Q: What does r2SCAN give for rhombohedral Sc2Zr3N4 [R-3m, rhombohedral]?
A: The energy of formation is -1.8 eV/atom.

Task: estimate the r²SCAN+rVV10 result for hexagonal Li2Ni12P7 [P-6, hexagonal].
Answer: energy of formation -0.6 eV/atom